Calculated properties

crystal & system & functional & isotropic part of the nitrogen-14 hyperfine tensor [MHz] & ¹⁴N anisotropic hyperfine constant b (A∥ = a + 2b) [MHz] & quadrupolar coupling constant CQ for nitrogen-14 [MHz] & η_EFG & atomic spin population (Voronoi partitioning) [electrons] & spin-up minus spin-down s occupation in the atom's PAW sphere [electrons] \\
\hline
2H-AlN & Ga_Al–Li_Al complex, charge 0, spin 1, about Cs symmetry, nucleus: N with 3 Al at 1.89 to 1.92 Å and 1 Li at 2.21 Å, with the most spin & HSE & 10.1 & 17.5 & 5.57 & 0.02 & 0.752 & 0.017 \\